{"formula": "cubic SrScIr₄", "sg": "F4̄3m", "xc": "PBEsol+SOC", "DOS within ~0.2 eV of EF [states/eV per atom]": 0.926}